Simulation summary

We ran RPBE on the Σ5 (310)[001] symmetric tilt coincidence-site-lattice boundary in CsCl-type RuAl with Zn occupying the Al site (1 solute atom per 0.84 nm²) (remark: not checked against measurements) and found that its ΔE_seg for the lowest-energy segregation site, bulk RuAl substitutional reference (negative = attractive) is -0.70 eV.